α-cristobalite SiO2(101) with 4.9 single silanols per nm², reaction O-SiHMe(OEt)* + H2O → O-SiHMe(OH)* + EtOH (co-reactant's ligand exchange; following O-H* + SiHMe(OEt)2 → O-SiHMe(OEt)* + EtOH; the grafted Si is bonded to one O of the surface), 1.63 nm² cell
functional: r²SCAN+rVV10
top of the slab's occupied states referenced to vacuum before the step: -7.19 eV
E_LUMO of the slab vs. vacuum (before the step): -1.14 eV
Δμ⊥ per cell (TS minus unreacted surface, positive toward vacuum): -0.10 e Å